DFT results

Within HSE06 ΔSCF on r²SCAN+rVV10 geometries, a surface Hf atom (bonded to 4 O and 2 H, and to Si of the adsorbate; 0.8 Å below the adsorbate-free surface's top heavy atom) beside intact adsorbed Si2H6 on bare (001) surface of monoclinic HfO2 (coverage 0.95 per nm²) (remark: its lab check passed, but had no case like this; the surface is metastable, as it has a lower form; its calibration, in a metal, may not carry over; at best metastable, as a reacted form is lower; a bond of the surface opens; less sure for a transition metal in a compound) is found to have a core-level Hf 4f7/2 binding energy (from the vacuum level of the adsorbate-free surface, calibrated to one measured line) of 21.92 eV.